[r2SCAN+U+rVV10] Cl6Cs2SrV (Fm-3m): heat of formation = -2.3 eV/atom
[r2SCAN+U+rVV10] Cl8Cr3Li (R-3m): (ρλ)_max (worst transport axis) = 148 ×10⁻¹⁶ Ω m², transport spin polarization = 100 %
[r²SCAN] Au2CuMg8 (C2/m) (remark: metallic, and in good metals electrons carry most of the heat): bulk-to-shear modulus ratio = 2.01, longitudinal sound velocity = 4.35 km s⁻¹, shear sound velocity = 2.38 km s⁻¹, v_m = 2.65 km s⁻¹, θ_D = 295 K, κ_L,min = 0.71 W m-1 K-1
[r²SCAN] Ga4La3Mg2 (C2/m): density of states at the Fermi level = 0.49 per eV per atom
[r²SCAN] Au3PtZr4 (Cm): density of states at the Fermi level = 0.76 per eV per atom
[r2SCAN+rVV10] C12H8AgF6N6P (P-1): elastic constant C44 = 9.2 GPa, elastic constant C55 = 8.8 GPa, elastic constant C66 = 20.7 GPa, elastic constant C14 = -2.6 GPa, elastic constant C15 = -7.9 GPa, elastic constant C16 = 3.2 GPa
[r²SCAN] TaW3Mo8 (Immm): mean atoms-in-molecules (AIM) basin volume for Ta = 14.6 Å^3, mean atoms-in-molecules (AIM) basin volume for W = 17.0 Å^3, mean atoms-in-molecules (AIM) basin volume for Mo = 15.6 Å^3
[r²SCAN] BaLaAu2 (P21/m): La quadrupolar coupling magnitude = 29.4 MHz, highest NQR transition frequency for La = 6.19 MHz